Calculated properties

[PBEsol+SOC] tetragonal Ga2MnNiZn4 (P4/mmm) (remark: not the ground state): density of states within about 0.2 eV of the Fermi energy = 0.532 states/eV per atom, maximum site-projected spin moment = 3.306 μB, maximum magnitude of the site-projected orbital moment = 0.016 μB